Task: estimate the r2SCAN+rVV10 result for a surface Si atom (bonded to 3 N, and to As of the adsorbate; 0.3 Å below the adsorbate-free surface's top heavy atom) beside reacted AsH3 (split into AsH (on N and Si), H (on Si) and H (on N)) on bare β-Si3N4(0001) (coverage 0.67 per nm²) (remark: the surface is metastable, as it has a lower form; other products may be lower).
Answer: shortest Si–N bond length 1.71 Å, largest bond length d(Si–N) 1.77 Å and bond length between surface Si and adsorbate As 2.25 Å